Computed values

We ran r2SCAN+rVV10 on the etch reaction LaF3(s) + 2 THF(g) → LaF3(THF)2(g) of bulk LaF3 [P-3c1] and found that its overall reaction energy per atom removed is 2.67 eV.
We ran HSE06-D3(BJ)//r2SCAN+rVV10 on the reaction Al* + 3 F* + TMEDA(g) → Al vacancy + AlF3(TMEDA)(g) (TMEDA = tetramethylethylenediamine) at a top Al atom (originally bonded to 3 O and 3 F) on fluorinated α-Al2O3 (0001) surface with an F coverage of 15.3 nm⁻² (surface unit cell of 1.37 nm²) (remark: not checked against measurements) and found that its overall reaction energy per atom removed is 2.49 eV.
When the reaction Hf* + 4 F* + PMe3(g) → Hf vacancy + HfF4(PMe3)(g) at a top Hf atom (originally bonded to already come out onto the surface, 6.3 Å from its site, and has 6 F) on fluorinated monoclinic HfO2(-111), with 18.3 F per nm² (in a rebuilt form of the surface, 1.31 nm² cell) is calculated with RPBE//r2SCAN+rVV10 (remark: not checked against measurements; the surface has many rebuilt forms, and lower ones may exist; the surface is metastable, as it has a lower form), the overall reaction energy per atom removed is 0.47 eV.
When the reaction Zr* + 4 F* + HCOOH(g) → Zr vacancy + ZrF3(HCOO)(g) + HF(g) at a top Zr atom (originally bonded to 6 F) on β-ZrF4(100) (1.54 nm² cell) is calculated with ωB97M-V//r2SCAN+rVV10 (remark: r2SCAN+rVV10 missed its lab check on which materials etch), the overall reaction energy per atom removed is 3.70 eV.
We ran rev-vdW-DF2//r2SCAN+rVV10 on the etch reaction MgCl2(s) + Hhfac(g) → MgCl(hfac)(g) + HCl(g) of MgCl2 (bulk) [R-3m] (remark: only r2SCAN+rVV10 has a lab check's verdict) and found that its overall reaction energy per atom removed is 1.77 eV.
We ran r2SCAN+rVV10 on the reaction Zr* + 4 F* + 2 Al(CH3)3(g) → ZrF2(CH3)2(g) + 2 AlF(CH3)2(g) at the added Zr atom (originally bonded to 6 F) on β-ZrF4(100) with one extra ZrF4 unit (surface unit cell of 1.54 nm²) (remark: this method missed its lab check on which materials etch) and found that its overall reaction energy per atom removed is 2.57 eV.
We ran r2SCAN+rVV10 on the etch reaction GaF3(s) + 2 CH3OH(g) → GaF(OCH3)2(g) + 2 HF(g) of GaF3 (bulk) [R-3c] and found that its overall reaction energy per atom removed is 3.40 eV.
When the reaction Al* + 3 F* + Hacac(g) → Al vacancy + AlF2(acac)(g) + HF(g) at a top Al atom (originally bonded to 5 F) on amorphous AlF3 (1.39 nm² cell) is calculated with RPBE//r2SCAN+rVV10 (remark: r2SCAN+rVV10 missed its lab check on which materials etch; one site of one small amorphous model), the overall reaction energy per atom removed is 1.54 eV.
We ran HSE06-D3(BJ)//r2SCAN+rVV10 on the reaction Mg* + 2 F* + 2 pyridine(g) → Mg vacancy + MgF2(py)2(g) (py = pyridine) at a top Mg atom (originally bonded to 5 F) on MgF2(110) (1.58 nm² cell) (remark: not checked against measurements) and found that its overall reaction energy per atom removed is 3.39 eV.
We ran HSE06-D3(BJ)//r2SCAN+rVV10 on the reaction In* + 3 CF3COOH(g) → In vacancy holding 3 H + In(CF3COO)3(g) at a top In atom (originally bonded to 5 O) on clean bixbyite In2O3(111) (surface unit cell of 1.78 nm²) (remark: r2SCAN+rVV10 missed its lab check on which materials etch) and found that its overall reaction energy per atom removed is -0.60 eV.
When the reaction Ga* + 3 HCOOH(g) → Ga vacancy holding 3 H + Ga(HCOO)3(g) at a top Ga atom (originally bonded to 3 O) on bare β-Ga2O3(010) (1.37 nm² cell) is calculated with RPBE//r2SCAN+rVV10 (remark: r2SCAN+rVV10 missed its lab check on which materials etch; the surface is metastable, as it has a lower form), the overall reaction energy per atom removed is -2.97 eV.
We ran HSE06-D3(BJ)//r2SCAN+rVV10 on the reaction Ti* + 4 F* + 3 HCl(g) → Ti vacancy + TiFCl3(g) + 3 HF(g) at a top Ti atom (originally bonded to 4 O and 2 F) on anatase TiO2(101) covered with 10.3 F per nm² (surface unit cell of 1.16 nm²) (remark: r2SCAN+rVV10 missed its lab check on which materials etch) and found that its overall reaction energy per atom removed is 4.14 eV.